First-principles data

Compound  Symmetry  Case  Functional  Result  expt.
rhombohedral Sc2AlBiO6  R3  (0001)-plane biaxial strain: -1%  DFT (PBEsol)  lattice constant a 5.331 Å; lattice constant c 13.84 Å; density 6.171 g/cm³; mean distance to the nearest neighbour 1.999 Å; shortest distance from Bi to its first shell of neighbours 2.301 Å; longest distance from Bi to its first shell of neighbours 2.448 Å  -
Cs2NaMnF6  C2/m  -  PBE+U  lattice constant a 11.21 Å; lattice constant b 6.287 Å; lattice constant c 10.98 Å; β of the conventional cell 109.2 °  -
rutile SnO2  -  uniaxial strain ∥ [001]: +3%  DFT (PBEsol)  lattice constant a 4.718 Å; lattice constant c 3.308 Å; density 6.797 g/cm³; mean distance to the nearest neighbour 2.050 Å; shortest distance from Sn to its first shell of neighbours 2.050 Å; longest distance from Sn to its first shell of neighbours 2.095 Å  unstrained SnO2 (rutile, P42/mnm): a = 4.738, c = 3.188 Å (299 K, X-ray diffraction); unstrained SnO2 (tetragonal, P42/mnm): density 6950 kg/m³ (293 K)
rhombohedral Zn5S2Se2Te  R3m  (0001)-plane biaxial strain: -0.8%  DFT (PBEsol)  lattice constant a 3.937 Å; lattice constant c 49.01 Å; density 5.123 g/cm³; mean distance to the nearest neighbour 2.389 Å; shortest distance from Se to its first shell of neighbours 2.414 Å; longest distance from Se to its first shell of neighbours 2.441 Å  -